First-principles data

Formula; Symmetry; System; Theory; Remark; Highest occupied level relative to the bulk VBM, over both cores (bulk band gap 2.24 eV) [eV]; E_LUMO − E_VBM(bulk), lowest over both cores (bulk E_g = 2.24 eV) [eV]
ZnTe; F-43m; 30° Shockley partial, Burgers vector 1/6⟨112⟩, line along ⟨110⟩, glide plane (111), core structure: glide set, unreconstructed, dipole array with cores 20 Å apart; HSE06 on r2SCAN geometries; this method missed its lab check; 0.64; 2.08